Computed values

Task: estimate the r2SCAN meta-GGA result for Zr2TcOs [Fm-3m].
Answer: r2SCAN plasma frequency 6.48 eV, r2SCAN resistivity of a square wire of width 8 nm at 300 K 17.0 micro-ohm cm, electrical resistivity due to phonon scattering at 77 K, calculated with Ziman's formula and the r2SCAN functional 0.69 micro-ohm cm, phonon-limited temperature coefficient of resistivity α (r2SCAN, 300 K) 0.37 % per K, Drude relaxation time at 300 K 23.6 fs and r2SCAN electrical resistivity anisotropy ratio (max/min) 1